Calculated properties

cubic C1 Ta1 (Fm-3m, cubic), F interstitial, F takes a site of C and pushes that atom out, under 1 bar each of HF and H2, if no compound forms by r²SCAN+rVV10 on rescaled r²SCAN geometries (remark: not checked against measurements) => log₁₀ solubility of F (F/host atomic ratio) at 100 °C -75.4, log₁₀ solubility of F (F/host atomic ratio) at 400 °C -43.4, log₁₀ solubility of F (F/host atomic ratio) at 800 °C -28.4
cubic Al (Fm-3m, cubic), F bound to a monovacancy, vacancies in equilibrium, under 1 bar of F2, if no compound forms by PBEsol on rescaled r²SCAN geometries (remark: not checked against measurements; beyond the dilute limit, so only a formal value) => log₁₀ solubility of F (F/host atomic ratio) at 100 °C 28.1, log₁₀ solubility of F (F/host atomic ratio) at 400 °C 14.2, log₁₀ solubility of F (F/host atomic ratio) at 800 °C 7.8
Ru (P63/mmc), interstitial F, under 1 bar each of HF and H2, if no compound forms by DFT-r2SCAN (remark: not checked against measurements) => log₁₀ solubility of F (F/host atomic ratio) at 100 °C -84.6, log₁₀ solubility of F (F/host atomic ratio) at 400 °C -49.1, log₁₀ solubility of F (F/host atomic ratio) at 800 °C -32.5
cubic Ta (Im-3m, cubic), F bound to a monovacancy, vacancies in equilibrium, under 1 bar of F2, if no compound forms by DFT-r2SCAN (remark: not checked against measurements; beyond the dilute limit, so only a formal value) => log₁₀ solubility of F (F/host atomic ratio) at 100 °C 5.5, log₁₀ solubility of F (F/host atomic ratio) at 400 °C 1.7, log₁₀ solubility of F (F/host atomic ratio) at 800 °C -0.1
hexagonal N1 Ta1 (P-6m2, hexagonal), F interstitial, under 1 bar each of HF and H2, if no compound forms by r²SCAN+rVV10 on rescaled r²SCAN geometries (remark: not checked against measurements) => log₁₀ solubility of F (F/host atomic ratio) at 100 °C -54.3, log₁₀ solubility of F (F/host atomic ratio) at 400 °C -32.6, log₁₀ solubility of F (F/host atomic ratio) at 800 °C -22.4
cubic Cu (Fm-3m, cubic), F bound to a monovacancy, vacancies in equilibrium, under 1 bar each of HF and H2, if no compound forms by PBEsol on rescaled r²SCAN geometries (remark: not checked against measurements; it has a very soft mode at the vacancy, so its vibrations are rough) => log₁₀ solubility of F (F/host atomic ratio) at 100 °C -34.3, log₁₀ solubility of F (F/host atomic ratio) at 400 °C -20.0, log₁₀ solubility of F (F/host atomic ratio) at 800 °C -13.2
cubic Ni (Fm-3m, cubic), F bound to a monovacancy, ferromagnetic, vacancies in equilibrium, under 1 bar each of HF and H2, if no compound forms by r²SCAN on rescaled RPBE geometries (remark: not checked against measurements; this functional tends to overestimate metals' moments) => log₁₀ solubility of F (F/host atomic ratio) at 100 °C -43.2, log₁₀ solubility of F (F/host atomic ratio) at 400 °C -25.1, log₁₀ solubility of F (F/host atomic ratio) at 800 °C -16.6
NiSi (Pnma), interstitial F, under 1 bar of F2, if no compound forms by RPBE on rescaled r²SCAN geometries (remark: not checked against measurements) => log₁₀ solubility of F (F/host atomic ratio) at 100 °C -16.1, log₁₀ solubility of F (F/host atomic ratio) at 400 °C -10.8, log₁₀ solubility of F (F/host atomic ratio) at 800 °C -8.2
hexagonal Ti (P63/mmc, hexagonal), F bound to a monovacancy, vacancies in equilibrium, under 1 bar each of HF and H2, if no compound forms by RPBE on rescaled r²SCAN geometries (remark: not checked against measurements) => log₁₀ solubility of F (F/host atomic ratio) at 100 °C -16.9, log₁₀ solubility of F (F/host atomic ratio) at 400 °C -11.0, log₁₀ solubility of F (F/host atomic ratio) at 800 °C -8.2
tetragonal Al2 Cu1 (I4/mcm, tetragonal), F interstitial, under 1 bar each of HF and H2, if no compound forms by r²SCAN+rVV10 on rescaled r²SCAN geometries (remark: not checked against measurements) => log₁₀ solubility of F (F/host atomic ratio) at 800 °C -2.7
cubic Pt (Fm-3m, cubic), F bound to a monovacancy, vacancies in equilibrium, under 1 bar each of HF and H2, if no compound forms by DFT-r2SCAN (remark: not checked against measurements; run without spin, though r2SCAN would give the crystal moments) => log₁₀ solubility of F (F/host atomic ratio) at 100 °C -44.4, log₁₀ solubility of F (F/host atomic ratio) at 400 °C -26.2, log₁₀ solubility of F (F/host atomic ratio) at 800 °C -17.6
Ag (Fm-3m), interstitial F, under 1 bar of F2, if no compound forms by RPBE on rescaled r²SCAN geometries (remark: not checked against measurements; beyond the dilute limit, so only a formal value) => log₁₀ solubility of F (F/host atomic ratio) at 100 °C 7.0, log₁₀ solubility of F (F/host atomic ratio) at 400 °C 2.1, log₁₀ solubility of F (F/host atomic ratio) at 800 °C -0.1